First-principles data

A titanium-on-aluminum substitution in normal spinel magnesium aluminium oxide was studied in DD-RSH-CAM, where its d$_{min}$(Ti–O), q = +1 equals 1.94 Å, its Δr(Ti) from the lattice site, q = +1 equals 0.00 Å, its d$_{min}$(Ti–O), q = 0 equals 2.00 Å, its Δr(Ti) from the lattice site, q = 0 equals 0.00 Å, its d$_{min}$(Ti–O), q = -1 equals 2.12 Å and its Δr(Ti) from the lattice site, q = -1 equals 0.00 Å.